First-principles data

DFT (LDA) predicts that yttrium gallium aluminum nitride (Y₂GaAlN₄) (Imma, #74) (ordered Imma structure with 46% unlike-atom pairs) has an enthalpy of formation of -1.4 eV/atom.

DFT-PBEsol gives silver tin lead iodide (Ag₂SnPbI₆) (P4/m, #83) an enthalpy of formation of -0.2 eV/atom.